Calculated properties

otherwise H-covered Si(110), reaction H2O(g) → OH* + H* (dissociative adsorption) at two bonded surface atoms (bare Si and bare Si), 1.25 nm² cell; transition-state theory on HSE06-D3(BJ)//r²SCAN+rVV10 (remark: r2SCAN+rVV10 missed its lab check on barriers); log10 of the number of barrier crossings per second per free site from the gas at 1 Torr, 400 °C 4.4; log10 of the number of barrier crossings per second per free site from the gas at 1 Torr, 600 °C 3.8; log10 of the number of barrier crossings per second per free site from the gas at 1 Torr, 800 °C 3.6; log10 of the number of barrier crossings per second per free site from the gas at 1 Torr, 1000 °C 3.4; log10 of the surface reaction rate constant in s⁻¹, starting from the adsorbed state, at 400 °C 9.2; log10 of the surface reaction rate constant in s⁻¹, starting from the adsorbed state, at 600 °C 10.0
a-SiO₂ (4.1 F/nm²), etch step (*O)SiF3 + CH3F(g) → *OCH3 + SiF4(g) (CH3F breaking the last Si-O back bond; once the site has reacted with 1 HF), at the Si that starts bonded to F at 1.56, F at 1.57, F at 1.57 and O at 1.61 Å, whose 1.61 Å bond breaks, 1.45 nm² cell; transition-state theory on HSE06-D3(BJ)//r²SCAN+rVV10 with a CCSD(T) cluster correction (remark: r2SCAN+rVV10 missed its lab check on barriers; one patch of a glass that a learned potential made; one site of one small amorphous model; the surface is metastable, as it has a lower form); decadic logarithm of the barrier-crossing frequency per vacant site in s⁻¹ from the gas at 1 Torr and 25 °C -39.2; decadic logarithm of the barrier-crossing frequency per vacant site in s⁻¹ from the gas at 1 Torr and 250 °C -21.7; decadic logarithm of the barrier-crossing frequency per vacant site in s⁻¹ from the gas at 1 Torr and 600 °C -12.2; log10 k (k in s⁻¹, reaction from the adsorbed state, 25 °C) -31.2